## RhMo2V3 (P4/mmm)
r2SCAN results
density of states within about 0.2 eV of the Fermi level: 0.757 states/eV per atom

## Al3IrLa (I4mm), (100)-oriented surface, 6.4-Å-thick slab
BLYP results
density of states within about 0.2 eV of the Fermi level: 0.729 states/eV per atom

## RhPt3Sb8 (R-3), (0001) surface, 11.1 Å film
r2SCAN results
density of states within about 0.2 eV of the Fermi level: 0.437 states/eV per atom

## VTiGe (P4/nmm), (001)-oriented surface, 21.0-Å-thick slab
r2SCAN results
density of states within about 0.2 eV of the Fermi level: 0.637 states/eV per atom
spin polarisation near the Fermi level: 21.36 %
largest spin moment on one atom: 0.896 μB

## niobium(IV) oxide (NbO2) (P-1)
vdW-DF2 results
density of states within about 0.2 eV of the Fermi level: 0.262 states/eV per atom

## Tc2P3 (C2/m), (100) surface, 10.2 Å film
PBEsol results
density of states within about 0.2 eV of the Fermi level: 0.517 states/eV per atom

## Hf2NbCN2 (I4mm), (110) surface, 4.5 Å film
HSE06 results
density of states within about 0.2 eV of the Fermi level: 0.359 states/eV per atom

## Rh5Sc6Ge (Immm), (001)-oriented surface, 6.8-Å-thick slab
PBEsol results
remark: doubtful
density of states within about 0.2 eV of the Fermi level: 0.471 states/eV per atom